monoclinic Pd₅Pt₂Au₅ in C2/m, no. 12
functional: DFT (r2SCAN)
average Bader volume per Pd atom: 14.8 Å^3
average Bader volume per Pt atom: 16.8 Å^3
average Bader volume per Au atom: 16.9 Å^3

tetragonal Rh₃AuGa₂ in P4/mmm, no. 123
functional: DFT (r2SCAN)
partial DOS of Rh 4d states at E_F per eV and Rh atom: 0.74
partial DOS of Au 5d states at E_F per eV and Au atom: 0.21
partial DOS of Ga 4s states at E_F per eV and Ga atom: 0.014
partial DOS of Ga 4p states at E_F per eV and Ga atom: 0.10

VWMo4 in Cmmm
functional: DFT (r2SCAN)
real relative permittivity (n² − k²) at 633 nm: -0.30
imaginary dielectric function ε_2(633 nm): 27

orthorhombic BaIn₂Se₂S₂ in Cccm, no. 66
functional: r2SCAN+rVV10
Pugh's ductility index (B/G): 1.80
longitudinal wave velocity: 3.48 km/s
transverse sound velocity: 1.97 km/s
average speed of sound: 2.19 km/s
Debye temperature T_D: 211 K
amorphous limit of the lattice thermal conductivity: 0.43 W m-1 K-1

monoclinic Cs₂HPO₄·2H₂O in P2₁/c, no. 14
functional: DFT (r2SCAN)
hole effective mass at 9 degrees from the direction perpendicular to the bc plane: 40 m₀

hexagonal LaOs₂ in P6₃/mmc, no. 194
functional: DFT (r2SCAN)
average Bader charge of La: 1.39 e
average Bader charge of Os: -0.70 e

orthorhombic Tb₂Rh₃Sn₅ in Cmc2₁, no. 36
functional: DFT (r2SCAN)
atomic volume: 21.0 A^3/atom

triclinic C₆H₁₂N₆O₁₀Zn in P1̄, no. 2
functional: r2SCAN+rVV10
principal component of the electric field gradient at the zinc site: -6.13 ×10²¹ V/m²
electric field gradient asymmetry η at the zinc nucleus: 0.02
magnitude of the Zn quadrupole coupling constant: 18.1 MHz
position of the highest-frequency peak in the zinc NQR spectrum: 5.42 MHz

orthorhombic Y₃SbSe₂ in Immm, no. 71
functional: r2SCAN+rVV10
atomic volume: 25.6 A^3/atom

Ag2MnCr2S6 in C2/m
functional: DFT (r2SCAN)
elastic stiffness C46: 1.5 GPa

Tl2HfI5Cl in I4mm
functional: hybrid DFT (HSE06)
calculated bandgap: 2.51 eV

tetragonal Sr₂CoSbO₆ in I4/mmm, no. 139
functional: hybrid DFT (HSE06)
calculated bandgap: 2.79 eV